DFT-PBEsol run on La2Rh2Pd, (100) film, about 9 Å thick (on the ordered crystal's own axes), with Pr for the outermost La finished: mean nearest-neighbour distance = 2.686 angstrom, vertical distance between the top and bottom atoms = 7.206 angstrom, distance from a substituent to the closest unsubstituted atom of the slab = 2.683 angstrom
DFT-r2SCAN run on SrMgZn (space group P4/nmm), (101) surface, 7.9 Å film finished: mean nearest-neighbour distance = 2.921 angstrom, distance between the top and bottom atomic planes of the slab = 6.837 angstrom, minimum interatomic distance = 2.689 angstrom